Calculated properties

Task: estimate the r2SCAN+rVV10 result for an unsupported ultrathin film of rutile-phase GeO2 (P42/mnm) consisting of 6 cation planes parallel to (101) ((2×1) surface cell of 46 Å², 5 H2O adsorbed per side) (remark: not checked against measurements).
Answer: mean Bader charge of H2O bound to no cations (at the surface) 0.01 e